hydroxylated α-Al2O3(0001), with 15.3 bridging OH per nm², W atom (in a molecule with no bond to the surface; bonded to 4 N) of intact adsorbed W(NtBu)2(NMe2)2, coverage 0.73 per nm² / HSE06 ΔSCF on r²SCAN+rVV10 geometries (remark: its lab check passed, but had no case like this; its calibration, in a metal, may not carry over; less sure for a transition metal in a compound) / core-level W 4f7/2 binding energy (from the vacuum level of the adsorbate-free surface, calibrated to one measured line) 37.72 eV
pristine tungsten (110) substrate, surface W atom (bonded to H and 10 W, and to Si of the adsorbate; level with the adsorbate-free surface's top heavy atom; one of 3 alike) beside intact adsorbed SiH3(NiPr2), surface coverage 0.88 nm⁻² / RPBE ΔSCF on r²SCAN+rVV10 geometries (remark: its lab check passed, but had no case like this; partly dissociated, with a bond stretched by over 18%; at best metastable, as a reacted form is lower) / core-level W 4f7/2 binding energy (from the Fermi level, calibrated to one measured line) 31.09 eV / core-level W 4f7/2 binding-energy shift (relative to the substrate's own line) -0.30 eV